[DFT-PBE] tetragonal FeLaSi (space group P4/nmm, No. 129), neutral Fe monovacancy, 24-atom simulation cell: D(E) averaged from about 0.4 eV below to about 0.4 eV above EF = 0.880 states/eV per atom